Computed values

Crystal; Space group; System; Functional; Remark; Quadrupole coupling eQVzz/h of ²⁷Al [MHz]; Net spin on the atom (in its Voronoi cell) [electrons]
wurtzite AlN; -; lithium-hafnium pair (Li_Al–Hf_Al), charge 0, spin 1/2, about C1 symmetry, nucleus: Al with 4 N at 1.87 to 1.89 Å, 1.89 Å from the atom with the most spin, the higher in isotropic coupling's size of 2 such; PBEsol on HSE06 geometries; -; 3.36; 0.000
α-Al2O3; R-3c, No. 167; zinc-germanium pair (Zn_Al–Ge_Al), charge -1, spin 1/2, about C3 symmetry, nucleus: Al with 6 O at 1.85 to 2.00 Å, 3.56 Å from the atom with the most spin, mean of 3 alike; PBEsol on HSE06 geometries; this charge is never the stable one; -3.79; 0.002